First-principles data

[GW (G0W0@r2SCAN)] SnSi3 [P-4m2, tetragonal]: calculated smallest direct gap = 1.066 eV
[mBEEF] BaSr2Zr3O9 [P4/mmm]: calculated band gap = 3.90 eV
[rev-vdW-DF2] BaCd2AuZn [I4mm, tetragonal]: density of states within about 0.2 eV of the Fermi level = 0.609 states/eV per atom
[DFT (PBEsol)] YTaO4 [Cmc21]: transverse speed of sound in a polycrystal = 3.180 km/s, elastic Debye temperature = 445.2 K
[r2SCAN meta-GGA] LuCoZn [Imma, orthorhombic]: bulk modulus = 119 GPa
[PBEsol+SOC] Co5Ni [P4/mmm, tetragonal], on the lattice of Rh5Ni: net magnetic moment = 1.59 μB/atom
[DFT (PBEsol)] rhombohedral Ba2BiTaO6, -1% biaxial strain in the (10-10) plane: volume = 15.4 Å³/atom
[BLYP] Zr4WCr [P4/mmm, tetragonal]: density of states within about 0.2 eV of the Fermi level = 1.580 states/eV per atom, spin polarisation near the Fermi level = -13.03 %, largest spin moment on one atom = 1.642 μB
[DFT-LDA] Ti6InSi [P-6m2, hexagonal]: density of states within about 0.2 eV of the Fermi level = 0.831 states/eV per atom
[r2SCAN+SOC] HfTa2WO10 [P4mm, tetragonal], +1.8% shear strain between [110] and [001]: energy relative to the unstrained cell = 0.232 meV/atom, shear stress = 0.338 GPa
[r2SCAN meta-GGA] TiSi3C4 [P3m1, trigonal]: calculated smallest direct gap = 1.607 eV
[DFT (PBEsol)] Cu3AsSe4 [P-43m, cubic]: volume = 21.0 Å³/atom
[HSE12] wurtzite InSb [P63mc], +3% shear strain between [0001] and [1-100]: calculated band gap = 0.58 eV; vs experimental value: unstrained InSb (ZnS type, F-43m): band gap = 0.17 eV (298 K)
[HSE06 hybrid DFT] TiAl3 [Pm-3m], on the lattice of TiRu3: calculated band gap = 0.00 eV; vs experimental value: unstrained TiAl3 (phase not stated): band gap = 0 eV (metallic, no gap)
[r2SCAN meta-GGA] Cs2Rb2BeAsP [R3m, rhombohedral]: lowest optical phonon at the zone centre (negative if imaginary) = 32.89 cm⁻¹, mean electronic relative permittivity = 4.354, long-wavelength refractive index (mean over directions) = 2.087
[vdW-DF2] BaGeTeO6 [P-6c2] (remark: without LO-TO splitting): highest zone-center phonon frequency = 646 cm-1
[AM05] Sr2PbO4 [I4/mmm, tetragonal]: mean electron effective mass = 0.40 m_e
[MACE-MPA-0 (machine-learned potential)] FeB [Cmcm, orthorhombic], +2.4% biaxial strain in the (001) plane, other dimensions held (remark: without LO-TO splitting): highest zone-center phonon frequency = 688 cm-1
[SCAN] Mg4ZrAg [P4/mmm]: density of states within about 0.2 eV of the Fermi level = 0.501 states/eV per atom
[DFT (PBEsol)] Ni2SiO4 [Fd-3m, cubic], +1.5% biaxial strain in the (111) plane: lowest optical phonon at the zone centre (negative if imaginary) = 157.4 cm⁻¹
[r2SCAN meta-GGA] BaZrO3 [I4/mcm, tetragonal], +1.5% biaxial strain in the (001) plane (remark: doubtful): lowest optical phonon at the zone centre (negative if imaginary) = -25.20 cm⁻¹, mean electronic relative permittivity = 4.482, long-wavelength refractive index (mean over directions) = 2.117, birefringence (extraordinary less ordinary index) = 0.007; vs experimental value: unstrained BaZrO3 (Pm-3m): electronic permittivity = 4
[OFR2] Sr2Zn2In2CdGa3 [C2]: density of states within about 0.4 eV of the Fermi level = 0.331 states/eV per atom, energy of mixing from SrZnInGa2 and SrZnInCd2 in the Imm2 structure = 15.12 meV/atom
[DFT (PBEsol)] BeZn3S4 [I-42m, tetragonal]: static dielectric constant = 8.7
[r2SCAN meta-GGA] AgCuIn2Se4 [I-4, tetragonal]: lattice constant a = 5.945 Å, lattice constant c = 11.88 Å, density = 5.669 g/cm³, mean distance to the nearest neighbour = 2.502 Å, mean distance from Se to its 4 nearest neighbours = 2.576 Å